DFT results

When Ru(cyclo[CH2CHCHCHCHCH])(CO)3 adsorbed on Ru(0001) precovered with 10.1 O per nm² (1.59 nm² cell) is calculated with rev-vdW-DF2, the shortest bond between an Ru atom of the adsorbate and an Ru atom of the surface is 2.70 angstrom, the d_min(C–Ru), adsorbate C to surface Ru is 1.97 angstrom, the maximum C–C bond distance in the adsorbate is 1.47 angstrom, the maximum Ru-C bond length within the adsorbate is 2.51 angstrom, the d_Ru–H of the adsorbed species is 1.81 angstrom and the d_C–H of the adsorbed species is 1.30 angstrom.